Computed values

Compound; Space group; Case; Functional; Remark; Result
Cl-terminated Si(001)-(2×1) under −1.5% in-plane strain; -; "reaction Ge (second layer) + Si (top layer) → Ge (top layer) + Si (second layer) (direct exchange between the top two layers; the two bonded atoms swap places directly, with no adatom or vacancy to help), 2.29 nm² cell"; r2SCAN+rVV10; not checked against measurements; reaction energy 0.35 eV
F interstitial in amorphous In-Ga-Zn-O (In:Ga:Zn = 1:3:2); -; at a site where it rests at charge -1 as a fluoride ion, with F bonded to Ga at 2.01 Å, Zn at 2.10 Å, Fermi level at the conduction band minimum, against ½F2; r²SCAN; "a learned potential made the glass; not checked against measurements; one site in one model"; formation energy (charge -1) -3.04 eV
low-density a-InGaZnO4 (ρ = 4.75 g/cm³); -; O atom (bonded to 1 In and 2 Ga at 1.87 to 2.14 Å), defect-free, quenched sample 3; r2SCAN with semicore states; "such values missed their lab check; a learned potential made the glass"; quadrupole coupling C_Q of ¹⁷O 6.15 MHz
CuZr2S4 (copper zirconium sulfide); Fd-3m, no. 227; r2SCAN structure; HSE06; -; product ρλ of resistivity and mean free path (constant mean free path) 22.4 ×10⁻¹⁶ Ω m²
bare W(110) slab; -; "C atom (bonded to H and 2 C, and to 2 W of the surface; one of 2 alike) of intact adsorbed thiophene, coverage 0.88 per nm²"; r2SCAN on r2SCAN+rVV10 geometries; at best metastable, as a reacted form is lower; "Bader charge of C (ground state) -0.33 e; Bader charge of C (with the core hole, counting its charge) -1.21 e; adsorbate's gain of Bader electrons with the core hole (which overstates the charge transfer) 0.85"
Cl on O's site in amorphous In-Ga-Zn oxide (In:Ga:Zn = 3:1:1); -; at an O site originally bonded to In at 2.06 Å, In at 2.06 Å, In at 2.17 Å, Fermi level at the conduction band minimum, against ½Cl2 and ½O2; DD-PBE0; "a learned potential made the glass; not checked against measurements; one site in one model"; formation energy (charge +1) 1.23 eV
rutile TiO2 with 2 Sc for Ti and 1 O vacancy in 8 formula units; -; lowest arrangement found, (110) film at +2% biaxial strain, space group Imm2, the ideal rutile cell's axes a ≤ b; r2SCAN+rVV10; "not checked against measurements; for one orientation of the dopants"; "lattice constant a 4.652 Å; lattice constant b 4.652 Å; lattice constant c 3.118 Å; volume per formula unit 33.72 Å³; largest deviation of a cell angle from 90° 1.6 degrees"
tetragonal (P42/nmc) HfO2 doped with Si on 3.12% of the cation sites, plus uncompensated vacancies on 3.12% of the O sites; -; stress-free, one quasi-random Hf31SiO62 cell; r2SCAN+rVV10; -; "mean Bader charge of Si 3.30 e; mean Bader charge of Hf 2.66 e; mean Bader charge of O -1.38 e"